DFT results

- pre-reaction complex of the gas-phase ligand exchange Sc(C$_{2}$H$_{5}$)Br$_{2}$ + Zn(C$_{2}$H$_{5}$)$_{2}$ → Sc(C$_{2}$H$_{5}$)$_{2}$Br + Zn(C$_{2}$H$_{5}$)Br, singlet: ωB97X-D3(BJ) length of the Sc–Br bond that is cleaved in the reaction 2.51 Å, Sc-Br Mayer bond order (bond broken by the reaction) 0.90, length of the Zn–C bond that is cleaved in the reaction 2.27 Å, Zn-C Mayer bond order (bond broken by the reaction) 0.38, scandium–carbon distance for the bond that the reaction forms 2.20 Å, Sc-C MBO (bond formed on reaction) 0.73